DFT results

With LAK ΔSCF on r2SCAN geometries, we obtain for an In atom (neighbours O at 2.04, 2.14, 2.17 and 2.51 Å; H at 1.73 Å; nearest metal Ga at 3.22 Å; 1.73 Å from the defect) at an O vacancy holding two H (charge 0; as two H on metals; the missing O was bonded to 2 In and 1 Ga; nearest metals Ga at 1.7 Å, In at 2.2 Å, In at 2.2 Å, In at 3.6 Å and Ga at 3.7 Å) in amorphous In-Ga mixed oxide with a molar In-to-Ga ratio of 1:1 (remark: not checked against measurements; a learned potential made the glass) an In 3d core-level binding energy shift relative to the In average in the defect-free film of -0.05 eV.